| formula | case | theory | remark | result |
|---|---|---|---|---|
| amorphous Si3N4 with 4.3 NH2 and 4.3 NH per nm² | (cyclopentadienyl)tris(dimethylamido)hafnium adsorbed on a full inhibitor layer of 2,2,6,6-tetramethyl-3,5-heptanedione (enol) (bound by Hthd + NH2* → C11H19O2* + NH3; 1.7 per nm²), less one molecule per cell,, 1.16 nm² cell, gas at 10 Pa | transition-state theory on optB88-vdW//r²SCAN+rVV10 | not checked against measurements; one patch of a glass that a learned potential made; the reference layer relaxed to a lower form; the slab has a lower form; with estimated vibrations | log10 of the equilibrium fractional coverage by the intact molecule at 250 °C, ignoring reactions -4.4 |
| bare Mo(110) | surface Mo atom (bonded to 10 Mo, and to 2 Cl of the adsorbate; 0.1 Å above the adsorbate-free surface's top heavy atom) beside the adsorbed product of the step MoCl4* → MoCl3* + Cl* (earlier: MoCl5 dissociates at its bond to Cl), coverage 0.89 per nm² | r²SCAN on r²SCAN+rVV10 geometries | the product may have lower forms | ground-state Bader charge of Mo 0.25 e; Q_Bader of Mo (final state, incl. core-hole charge) -0.17 e |
| suspended 6-cation-layer-thick TiO2 membrane cut parallel to the (001) plane of anatase (I41/amd) | (2×2) surface cell of 57 Å², 3 H2O adsorbed per side | r²SCAN+rVV10 | not checked against measurements; sensitive to the arrangement of H; the k-mesh can miss a band edge | ionisation potential averaged over the two faces 7.07 eV; electron affinity E_vac − EC (avg. of both sides) 4.53 eV; calculated energy band gap (counting any surface states) 2.54 eV |
| SiCl overlayer on NiSi(010) (mixed Ni/Si termination, b < a < c) | lateral cell area: 1.16 nm² | rev-vdW-DF2 | not checked against measurements; lies above a mixture of thinner and denser layers in rev-vdW-DF2 | E_f/adsorbate (mean) at 3.5 per nm², gas references SiH4, HCl and H2 -1.91 eV; E_f/adsorbate (mean) at 5.2 per nm², gas references SiH4, HCl and H2 -1.92 eV |
| the gas-phase dissociation Zn(allyl) → Zn + allyl | - | CCSD(T)//ωB97X-D3(BJ) | not checked against measurements | D_0 0.15 eV |
| single Cu adatom on Cu(100) with a 3:1 Cu:Pd mixed surface layer | - | transition-state theory on PBEsol with r²SCAN+rVV10's prefactor | not checked against measurements; the added element's arrangement is assumed | single-path hopping rate in the most favorable direction at 25 °C 70 s⁻¹; single-path hopping rate in the most favorable direction at 100 °C 10000 s⁻¹; single-path hopping rate in the most favorable direction at 250 °C 2.9e+06 s⁻¹; single-path hopping rate in the most favorable direction at 400 °C 6.6e+07 s⁻¹ |
| AbA/BaB/AcA/CaC-stacked 4-layer MoS2 | stacking listed bottom to top, anions in uppercase | optB86b-vdW | not checked against measurements | VBM energy with the top-side vacuum level set to zero -5.558 eV; CBM vs. vacuum (top surface) -4.549 eV |
| gas-phase reaction BMe2(NHMe) → BHMe2 + HN=CH2 | - | CCSD(T)//PBE0-D3(BJ) | not checked against measurements | reaction enthalpy change, ΔH_rxn (298 K) 241.2 kJ/mol |
| low-density amorphous InGaZnO4 (5.24 g/cm³) | Zn atom (bonded to 4 O at 1.92 to 2.18 Å), undefected host, quenched structure no. 4 | r²SCAN | such values missed their lab check; a learned potential made the glass | nuclear quadrupole coupling constant C_Q of ⁶⁷Zn 31.9 MHz; EFG tensor asymmetry 0.13 |
| clean Si(001)-(2×1) surface | band of the bend of SiH bonded to two Cl and Si (the lower in wavenumber of 2 such; one mode per cell) at the reacting site after the step SiH2Cl2(g) → SiHCl2* + H* (at the two atoms of one dimer (bare Si and bare Si)), A_cell = 2.4 nm² | rev-vdW-DF2 | not checked against measurements; the product may have lower forms | out-of-plane IR intensity per cell 71 km/mol |
| octafluorocyclobutane adsorbed on TiN(111), with a full layer of NH in the places of the next N | molecular adsorption, coverage 1.08 nm⁻² | r²SCAN+rVV10 | not checked against measurements; an idealized termination | ΔE_ads (negative means binding) -0.36 eV |
| isolated slab with 8 metal-atom layers built from bulk ferroelectric Pca21 HfO2 in the (101) orientation | polar axis [001], 3 HCl added to each side of the 36 Å² surface cell, positive and negative refer to the as-cut polarization | LDA on r²SCAN+rVV10 geometries | not checked against measurements | bulk energy difference ΔE, parent phase minus monoclinic (P21/c) phase 48.6 meV per cation |
| alpha-cristobalite SiO2 (101) surface carrying 4.9 × 10¹⁴ single silanols/cm² | band of the C-C stretch of CH3 bonded to C (mixed with the wag of CH2 bonded to C and Si; one mode per cell) at the reacting site after the step O-H* + Si(nPr)Cl3 → O-Si(nPr)Cl2* + HCl, A_cell = 1.6 nm² | rev-vdW-DF2 | the product may have lower forms | ⟨d⟩ of the stretching bonds 1.528 Å |
| perovskite polymorph of SrTiO3 | (110) film at -0.5% biaxial strain, space group Cm, pseudocubic axes a ≤ b, single domain at 0 K and fixed strain | r²SCAN+rVV10 with PBEsol's Born charges and ε∞ | this method missed its lab check; functionals disagree on whether it's polar; seems to include a switch that may be irreversible; the cell is polar, so this may be a frozen ferroelectric's response; its symmetry isn't settled; r2SCAN+rVV10 missed a lab check of how strain shifts anatase's soft mode; omits the quantum motion that keeps real SrTiO3 non-polar | out-of-plane induced polarization at 1 MV/cm (softer sense) 30.42 μC cm⁻²; ESD (1 MV/cm, field normal to film, softer sense) 5.60 J/cm³ |
| CH3NCH2 adsorbed on the Si-terminated HfSi(210) surface (b < c < a) | - | rev-vdW-DF2 | - | shortest interfacial C–Hf bond, adsorbate C to surface Hf 2.41 Å; shortest interfacial H–Hf bond, adsorbate H to surface Hf 2.30 Å; shortest interfacial N–Si bond, adsorbate N to surface Si 1.88 Å; shortest interfacial N–Hf bond, adsorbate N to surface Hf 2.23 Å; longest carbon-hydrogen bond length in the adsorbate 1.13 Å; longest carbon-nitrogen bond length in the adsorbate 1.47 Å |
| clean Ru(0001) | reaction Hf(NO3)4 → HfN4O12* (with its ring open) at a full inhibitor layer of (dimethylamino)trimethylsilane (bound by SiMe3(NMe2) → SiC5H14N* + ½ H2; 1.9 per nm²), surface cell area 1.57 nm², p = 10 Pa | transition-state theory on rev-vdW-DF2//r²SCAN+rVV10 | not checked against measurements; from a constrained structure, not a true saddle; other bonds change too; the inhibitors move aside, over an unknown barrier; the rate leaves out the wait in a deeper state, so may be far too fast; the top may be a constrained point on the way into the layer; with estimated vibrations | log10 of the back-reaction rate constant in s⁻¹ at 250 °C -20.8; log10 of the reaction probability at 250 °C 0.0 |